Calculated properties

diffusion of the interstitial F along the Σ5 (310)[001] symmetric tilt grain boundary in θ-CuAl2 / PBEsol (remark: not checked against measurements) / segregation energy relative to the same defect in bulk CuAl₂ (negative = favourable) -0.03 eV
diffusion of the interstitial O along the coincidence interface of Al-terminated θ-CuAl2(001) with O-terminated α-quartz SiO2(0001), matched at 3:5 surface cells, rotated by 15°, SiO2 strained by 3.5% and -0.4% / PBEsol (remark: the same calculation in r2SCAN missed its lab check; an idealized interface) / segregation energy relative to the same defect in bulk CuAl₂ (negative = favourable) -1.01 eV